DFT results

With PBEsol (partly with r2SCAN force constants) + T-matrix and Boltzmann transport, we obtain for Ga on C's site in 4H-SiC (space group P63mc) (4H polytype, hexagonal (h) C site, charge +2, 3 unpaired electrons, no free-carrier scattering, 1e20 defects/cm³) (remark: the same calculation in r2SCAN missed its lab check on dopants that give free carriers; the defect's scattering is probably a little low; leaves out scattering by the defect's spin or reorientation; from a small supercell, whose images affect the defect strongly) a κ$_L$ (⊥ c, 300 K) of 160 W m-1 K-1 and a κ$_{ph}$(300 K) along c of 144 W m-1 K-1.